| formula | symmetry | theory | AFQMC cohesive energy density [eV/Å³] |
|---|---|---|---|
| MgCN$_2$ | R$\bar{3}$m, #166 | derived from r²SCAN and from AFQMC on cohesion (with the RPA's size correction) | 0.497 |
| SrCu$_2$GeS$_4$ | I$\bar{4}$2m, #121 | derived from r²SCAN and from AFQMC on cohesion (with the RPA's size correction) | 0.199 |
| LiPN2 | I-42d | derived from r²SCAN and from AFQMC on cohesion (with the RPA's size correction) | 0.500 |